1. MoTe2, sheet: PBE+SOC computed E_gap 1.04 eV